Calculated properties

When HgZn3S4 (space group P3m1) is calculated with GGA-PBE, the volume is 21.7 Å³/atom.
When NbMn (space group Cmmm, no. 65) is calculated with GGA-PBEsol, the density is 8.758 g/cm³, the mean distance to the nearest neighbour is 2.550 Å, the lattice constant a is 3.108 Å, the lattice constant b is 4.461 Å and the mean distance from the Nb site to its 14 nearest neighbours is 2.809 Å.
We ran rev-vdW-DF2 on AsSbSeTe2 (space group Imm2) and found that its theoretical band gap is 0.00 eV.
We ran PET-OMat-S (machine-learned potential) on RuIrCo₂ (space group C2/m, no. 12) (remark: without LO-TO splitting) and found that its highest zone-center phonon is 250 cm-1.
We ran GGA-PBEsol on Y₂SrTiO₆ (space group R32, no. 155) and found that its volume is 14.5 Å³/atom.
When PtNi₃ (space group Cmmm, no. 65) is calculated with GGA-PBE, the density of states within about 0.2 eV of the Fermi level is 1.579 states/eV per atom, the mean Fermi velocity is 2.420 10⁵ m/s, the spin polarisation near the Fermi level is -71.54 % and the largest spin moment on one atom is 0.821 μB.
When InBN₂ (space group P6̄m2, no. 187) is calculated with rev-vdW-DF2, the density of states within about 0.2 eV of the Fermi level is 0.107 states/eV per atom.
We ran LDA on HfTi₄N₅ (space group C2/m, no. 12) and found that its density of states within about 0.2 eV of the Fermi level is 0.402 states/eV per atom.
We ran GGA-PBEsol on HfZr₂O₆ (space group Immm, no. 71) (3 GPa) and found that its lattice constant a is 3.559 Å, its lattice constant b is 5.033 Å, its lattice constant c is 10.68 Å, its density is 7.937 g/cm³, its mean distance to the nearest neighbour is 2.172 Å and its shortest distance from Zr to its first shell of neighbours is 2.183 Å.
We ran rigid-ion Morse (force field) on SnSiO₄ (space group Cmmm, no. 65) and found that its volume is 10.1 Å³/atom.
When TaV₄Si₃ (space group I4/mcm, no. 140) is calculated with rev-vdW-DF2, the density of states within about 0.4 eV of the Fermi level is 0.768 states/eV per atom.
When Mo₆Fe₄Ni₂C (space group Fd3̄m, no. 227) is calculated with GGA-PBE, the largest spin moment on one atom is 1.560 μB.
When wurtzite indium nitride (space group P6₃mc, no. 186) is calculated with GGA-PBE, the formation energy is 0.12 eV/atom. Experimentally, it has a formation enthalpy of -4.8 kcal/mol (298 K).
When In₂Ga₂Se₃Te (space group P3m1, no. 156) (ε_biax = +0.5% in the (0001) plane) is calculated with PET-OMat-S+D3(BJ) (machine-learned potential), the volume is 28.5 Å³/atom.
When SiO₂ (silica) (space group P6₃22, no. 182) (ε_biax = +2.4% in the (101̄0) plane) is calculated with SevenNet-0+D3(BJ) (machine-learned potential), the energy relative to the unstrained cell is 10.22 meV/atom and the mean in-plane stress, positive in tension is 4.294 GPa.
When Si (space group Ia-3) (+3% biaxial strain in the (001) plane, other dimensions held) is calculated with LDA (remark: without LO-TO splitting), the highest zone-center phonon is 427 cm-1. Measurements on unstrained Si (Fd-3m) find a highest zone-centre phonon of 520 cm⁻¹ (Raman scattering).
When Cu₂InGaO₄ (space group P6̄m2, no. 187) (+0.75% [0001] uniaxial strain) is calculated with SevenNet-l3i5+D3(BJ) (machine-learned potential), the volume is 12.5 Å³/atom.
We ran GGA-PBEsol on TaW6 (space group C2/m) (-3.6% biaxial strain in the (001) plane) and found that its volume is 15.3 Å³/atom.
We ran LDA on fcc palladium and found that its density of states within about 0.2 eV of the Fermi level is 2.054 states/eV per atom, its mean Fermi velocity is 3.087 10⁵ m/s, its shear modulus (Hill average) is 57.79 GPa, its Young's modulus (Hill average) is 159.8 GPa, its elastic constant C11 is 272.7 GPa and its elastic constant C12 is 204.4 GPa. In the lab, Pd (Fm-3m) shows a shear modulus of 43.44 GPa (fcc (A1)), a Young's modulus of 123 GPa (polycrystal, 293 K), a C11 of 224 GPa (single crystal, 298 K) and a C12 of 176 GPa (cubic, single crystal).
We ran r²SCAN on CoNi₃SiGe₃ (space group Pm, no. 6) ([100], [010] shear strain component = +6.75%) and found that its density of states within about 0.2 eV of the Fermi level is 0.290 states/eV per atom, its energy relative to the unstrained cell is 23.29 meV/atom and its shear stress is 8.578 GPa.
We ran GGA-PBE on PdO2 (space group P42/mnm) (at 2 GPa) and found that its density of states within about 0.2 eV of the Fermi level is 0.827 states/eV per atom.
We ran PET-OMAD-S+D3(BJ) (machine-learned potential) on In₂SeS (space group P2₁/m, no. 11) and found that its bulk modulus is 50 GPa.
When KIn2CAs (space group P4mm) is calculated with GGA-PBEsol, the formation energy is 0.45 eV/atom.
We ran MACE-MPA-0 (machine-learned potential) on Ba₄Al₂TaNbO₁₂ (space group I4/mmm, no. 139) and found that its elastic constant C44 is 111.3 GPa.
We ran MACE-MPA-0 (machine-learned potential) on zinc-blende gallium arsenide (+2% [111] uniaxial strain) and found that its energy relative to the unstrained cell is 3.199 meV/atom and its uniaxial stress, positive in tension is 2.153 GPa.
When antifluorite magnesium plumbide (ε_biax = +0.75% in the (001) plane) is calculated with GGA-PBEsol (remark: without LO-TO splitting), the highest zone-center phonon is 222 cm-1.
When W2MoReS8 (space group Pmm2) (+1.5% uniaxial strain along [100], other dimensions held) is calculated with GFN1-xTB (tight binding) (remark: doubtful: it relaxed to a cell whose proportions differ from the given one's by over 8%), the density of states within about 0.4 eV of the Fermi level is 0.210 states/eV per atom, the energy relative to the unstrained cell is 1.554 meV/atom and the uniaxial stress, positive in tension is 2.056 GPa.
When Mg₂ZnO₃ (space group P3̄m1, no. 164) (ε_biax = +3% in the (0001) plane) is calculated with GGA-PBEsol, the strain normal to the (0001) plane is -1.592 %.
When a 2D slab of VMoSe₂Te₂ is calculated with GGA-PBE, the mean distance to the nearest neighbour is 2.578 Å, the height between the outermost atoms is 3.753 Å, the lattice constant a is 3.405 Å, the lattice constant b is 5.983 Å and the mean distance from the V site to its 6 nearest neighbours is 2.609 Å.
We ran r²SCAN on MgAl₂CSi (space group P3m1, no. 156) (3 GPa) and found that its lattice constant a is 3.693 Å, its lattice constant c is 6.195 Å, its density is 2.687 g/cm³, its mean distance to the nearest neighbour is 2.254 Å and its mean distance from the Si site to its 7 nearest neighbours is 2.523 Å.
When ZnSiN₂ (zinc silicon nitride) (space group R3̄m, no. 166) (ε_biax = -2% in the (0001) plane) is calculated with GGA-PBEsol, the volume is 8.3 Å³/atom.
We ran r²SCAN on RuIrNi2Al4 (space group R-3m) and found that its theoretical band gap is 0.00 eV.